Calculated properties

Crystal	System	Method	Remark	Result
α-cristobalite SiO2(101) with a single-silanol density of 4.9 nm⁻²	reaction O-Ta(NMe2)2(OH)2* + H2O → O-Ta(NMe2)(OH)3* + HNMe2 (co-reactant's ligand exchange; following O-H* + Ta(NMe2)5 → O-Ta(NMe2)4* + HNMe2 and then O-Ta(NMe2)4* + H2O → O-Ta(NMe2)3(OH)* + HNMe2 and then O-Ta(NMe2)3(OH)* + H2O → O-Ta(NMe2)2(OH)2* + HNMe2; the grafted Ta is bonded to one O and one OH of the surface), 1.63 nm² cell	transition-state theory on r²SCAN+rVV10	this method missed its lab check on barriers; the products lie above the transition state	log10 of the rate of crossing the barrier in s⁻¹ (from the gas at 1 Torr, per free site, 400 °C) 5.0; log10 of the rate constant of crossing the barrier in s⁻¹ (from the adsorbed state, 100 °C) 8.8; log10 of the rate constant of crossing the barrier in s⁻¹ (from the adsorbed state, 200 °C) 9.5; log10 of the rate constant of crossing the barrier in s⁻¹ (from the adsorbed state, 300 °C) 10.0; log10 of the rate constant of crossing the barrier in s⁻¹ (from the adsorbed state, 400 °C) 10.4
wurtzite gallium nitride	Mg replacing Ga complexed with Mg replacing Ga (Mg_Ga–Mg_Ga), charge -1, spin 1/2, about Cs symmetry, nucleus: N with 3 Ga at 1.91 to 1.92 Å and 1 Mg at 2.06 Å, 3.2 Å from the atom with the most spin	DD-PBE0 on HSE06 geometries	-	isotropic ¹⁴N hyperfine coupling a 4.83 MHz; axial ¹⁴N hyperfine coupling b (A∥ = a + 2b) 4.11 MHz; quadrupole coupling eQVzz/h of ¹⁴N -1.37 MHz; net spin on the atom (in its Voronoi cell) 0.076 electrons